Task: estimate the LAK on r2SCAN geometries result for GaSb (space group F-43m) doped with C to 1.1×10²¹ cm⁻³ (6.25% substitution of Ga) (regular array of uncharged dopant atoms, r2SCAN+rVV10-optimized cell of the undoped host, spin-orbit effects omitted) (remark: not checked against measurements; its carriers are neither clearly free nor bound).
Answer: Ec(L) − E_CBM in the undoped host 0.132 eV and energy of the Δ valley (0.81 of the way from Γ to X) above the conduction band minimum in the undoped host 0.467 eV